compound	symmetry	functional	formation enthalpy [eV atom⁻¹]
La6O8(O2)	No. 12	DFT (r2SCAN)	-3.41